Q: What does DFT-r2SCAN give for B1 C1 V1 W1 (space group Pmn21) (m/n superlattice, m = 1, n = 1)?
A: The average bond length from B to its 6 closest atoms is 2.346 Å.